Calculated properties

Formula, Method, Remark, Result
single Sb adatom on suspended graphene with a six-atom vacancy formed by removing one hexagonal ring, RPBE on r2SCAN+rVV10 geometries, not checked against measurements; the saddle is unconfirmed; leaving the opening costs more, activation energy for penetration of the sheet from the site where it lands 0.14 eV
one K atom on free-standing monolayer h-BN with a four-atom hole (one N and its three neighbours), HSE06+rVV10 on r2SCAN+rVV10 geometries, not checked against measurements; leaving the opening costs more, activation energy for penetration of the sheet from the site where it lands 0.43 eV
Sr adatom on free-standing graphene with a 21.8° tilt grain boundary of pentagon-heptagon pairs, rev-vdW-DF2 on r2SCAN+rVV10 geometries, not checked against measurements, activation energy for penetration of the sheet from the site where it lands 11.04 eV
one K atom on free-standing pristine monolayer 1H-WSe2, HSE06+rVV10 on r2SCAN+rVV10 geometries, not checked against measurements, activation energy for penetration of the sheet from the site where it lands 8.39 eV
single Mg adatom on a free-standing pristine 1H-MoSe2 monolayer, RPBE on r2SCAN+rVV10 geometries, not checked against measurements; the saddle is unconfirmed; assumes that the spin changes freely, activation energy for penetration of the sheet from the site where it lands 3.70 eV
single Ag atom on freestanding h-BN monolayer with a 21.8° tilt grain boundary of pentagon-heptagon (5-7) pairs containing B-B bonds, rev-vdW-DF2 on r2SCAN+rVV10 geometries, not checked against measurements, "penetration barrier from above, relative to the landing site 5.47 eV; activation energy for passing through the sheet from below, starting from the landing site 5.16 eV"
single Ru atom on free-standing ML 1H-MoTe2 with one empty Te column, RPBE on r2SCAN+rVV10 geometries, not checked against measurements; assumes that the spin changes freely; leaving the opening costs more, activation energy for penetration of the sheet from the site where it lands 0.53 eV
single Ca atom on free-standing ML 1H-WSe2 with one empty Se column, r2SCAN+rVV10, not checked against measurements, activation energy for penetration of the sheet from the site where it lands 4.34 eV